DFT results

Formula	Symmetry	Method	Bulk modulus B_0 [GPa]
YScInN3	P2/m	MACE-MPA-0 (machine-learned potential)	166
TlGaCl3F3	P1	DFT-PBEsol	22
Cd2 K1 Na2 Rb1 Te4	No. 21	PET-OMAD-S (machine-learned potential)	17
Al1 Ga2 P1 Sb2	No. 44	DFT-PBEsol	61
In1 O2 Rb1	No. 166	SevenNet-0 (machine-learned potential)	82
As1 Li2 Ni4 P3	No. 38	DFT (r2SCAN)	120
Li2 Ni3 Si1	No. 166	DFT-PBEsol	122
Au1 Bi1 Ca1 Sr1	No. 216	MACE-MPA-0 (machine-learned potential)	35
Ag2 In2 Mg1 Sr1	No. 164	hybrid DFT (HSE06)	45
Al1 Ge1 Sb1 Se1	No. 156	SevenNet-l3i5+D3(BJ) (machine-learned potential)	16
C2 Cr1 Mo1 Nb1 V1	No. 99	DFT-PBEsol	278
IrCuAl2	Fm-3m	DFT-PBEsol	185
Mo1 Pd1 Ta2	No. 225	DFT-PBEsol	235
Bi1 Cs1 F6 Hg1	No. 143	DFT-PBEsol	58
Ge4 Mn1	No. 229	DFT-PBEsol	75
N3 Nb1 Ta1 V1	No. 38	PET-OMAD-S (machine-learned potential)	307